First-principles data

According to RPBE ΔSCF on r²SCAN+rVV10 geometries, a Pt atom (in C9H15Pt; bonded to 8 C) of the adsorbed product of the step Pt(MeCp)Me3 → C9H15Pt* + H* (Pt(MeCp)Me3 dissociates at a C-H bond of the ring's methyl) on Ir(111)-(2×2) with 0.25 ML of O in fcc sites (coverage 0.98 per nm²) (remark: not checked against measurements; the product may have lower forms; less sure for a transition metal in a compound) has a core-level Pt 4f7/2 binding-energy shift (relative to Pt bonded to 8 C in gaseous Pt(MeCp)Me3, after adding the adsorbate-free surface's work function) of -0.08 eV.